PBE+D3(BJ) gives KLiH2O2 (C2, no. 5) an E_form of -1.4 eV/atom. LDA predicts that V2SnPbH2 (Pmm2, no. 25) (remark: doubtful: it includes the strain energy of another functional's geometry) has an E_form of 0.0 eV/atom.